Computed values

formula; system; method; remark; surface work function prior to functionalisation [eV]
bare Al(111); ordered monolayer of the sulfonic acid C10H5F17O3S (R-SO3H → RSO3* + ½ H2, R = 1H,1H,2H,2H-perfluorodecyl), 2.9 molecules per nm², 1 per cell; optB88-vdW on rev-vdW-DF2 geometries; "not checked against measurements; noisy by about 0.05 eV"; 4.20
(111) face of bare iridium; ordered monolayer of the sulfonic acid C18H38O3S (R-SO3H → RSO3* + ½ H2, R = octadecyl), 3.93 molecules/nm², 1 per cell; optB88-vdW on rev-vdW-DF2 geometries; "not checked against measurements; noisy by about 0.05 eV"; 5.77
bare Ta(110); ordered monolayer of the carboxylic acid C13H10O2 (R-COOH → RCOO* + ½ H2, R = biphenyl-4-yl), 3.72 molecules per nm², 2 per cell; rev-vdW-DF2; not checked against measurements; 4.99
bare RuAl(110); ordered monolayer of the carboxylic acid C13H10O2 (R-COOH → RCOO* + ½ H2, R = biphenyl-4-yl), 3.19 molecules per nm², 2 per cell; optB88-vdW on rev-vdW-DF2 geometries; "not checked against measurements; r2SCAN+rVV10's magnetism here may be an artefact; noisy by about 0.05 eV"; 4.92
bare Mo2N(001) in its β phase; ordered monolayer of the thiol C12H26S (R-SH → RS* + ½ H2, R = dodecyl), 3.69 molecules/nm², 2 per cell; optB88-vdW on rev-vdW-DF2 geometries; "not checked against measurements; r2SCAN+rVV10's magnetism here may be an artefact; noisy by about 0.05 eV"; 4.15
(111) face of bare platinum; ordered monolayer of the sulfonic acid C12H26O3S (R-SO3H → RSO3* + ½ H2, R = dodecyl), 5 molecules/nm², 1 per cell; BEEF-vdW on rev-vdW-DF2 geometries; not checked against measurements; 5.92
(111) face of bare nickel; ordered monolayer of the carboxylic acid C12H24O2 (R-COOH → RCOO* + ½ H2, R = undecyl), 5.5 molecules/nm², 2 per cell; optB88-vdW on rev-vdW-DF2 geometries; "not checked against measurements; noisy by about 0.05 eV"; 5.39
(100) face of bare copper; ordered monolayer of the thiol C7H8S (R-SH → RS* + ½ H2, R = benzyl), 3.94 molecules/nm², 2 per cell; rev-vdW-DF2; not checked against measurements; 4.82
(110) face of bare niobium; ordered monolayer of the carboxylic acid C19H38O2 (R-COOH → RCOO* + ½ H2, R = octadecyl), 4.34 molecules/nm², 1 per cell; optB88-vdW on rev-vdW-DF2 geometries; "not checked against measurements; noisy by about 0.05 eV"; 4.71